Simulation summary

With HSE06@PBE, we obtain for Cd2SeS (space group P-4m2) a computed VBM–CBM gap of 1.51 eV.
With LDA, we obtain for MnCr2O4 (space group F-43m) a total magnetic moment per atom of 0.86 Bohr magnetons per atom. In the lab, MnCr2O4 (spinel, Fd-3m) shows a saturation moment per atom of 0.171 μB.
Calculations on GeSi2P4 (space group P2_1/m, #11) (+2.4% (100) biaxial strain) with PBE+D3(BJ) yield a computed VBM–CBM gap of 0.00 eV.
With PBEsol, we obtain for GeSiO4 (space group Cmmm, #65) (+1.2% axial strain in the [001] direction) a min. optical phonon freq. at Γ (imag. as negative) of 185.6 cm⁻¹.
With PBE, we obtain for Al2GaSb3 (space group P3m1, #156) (+2.4% (10-10) biaxial strain) (remark: doubtful: the gap is so narrow that the bands may be crossed or inverted) a computed VBM–CBM gap of 0.14 eV.
Calculations on Hg4MgS5 (space group I-4, #82) with HSE06@PBE yield a computed smallest direct gap of 1.109 eV.
Calculations on BaFe2TiO6 (space group R3) with PBE (remark: doubtful) yield a me* of 4.52 mₑ.
With PBEsol, we obtain for Sn3Ge2SiN8 (space group C2/m, #12) (+1% axial strain in the [001] direction) a longest N bond length in the first coordination shell of 2.146 Å and an avg. transverse strain εT of -0.245 %.
Calculations on α-Li3N with GW (G0W0@PBE) yield a computed smallest direct gap of 1.899 eV.
Calculations on TiHfS4 (space group P2_1/m, #11) with PET-OMat-S (machine-learned potential) yield a min. optical phonon freq. at Γ (imag. as negative) of 56.89 cm⁻¹.
With PBE, we obtain for In4PAs2Sb (space group R3m, #160) (-2.25% (0001) biaxial strain) an energy difference ΔE with respect to the unstrained lattice of 9.991 meV per atom and a mean in-plane stress (negative in compression) of -2.405 GPa.
With PET-MAD-S 1.6 (machine-learned potential), we obtain for Ga5P3As2 (space group R3m, #160) (remark: without LO-TO splitting) a highest optical phonon frequency at Γ of 374 cm⁻¹.
With PET-OMat-S (machine-learned potential), we obtain for a 2D form of PtZrS2Se2 (biaxially strained in plane by +1.5%) a min. optical phonon freq. at Γ (imag. as negative) of 44.82 cm⁻¹.
With r2SCAN, we obtain for a 2D form of ScCl3 a computed VBM–CBM gap of 4.38 eV.
Calculations on a 2D form of WSe2 with HSEsol yield an ionization potential (IP) of 5.59 eV.
Calculations on TiZrPb2O6 (space group P4/mmm, #123) with PBEsol yield a formation enthalpy of -2.41 eV atom⁻¹.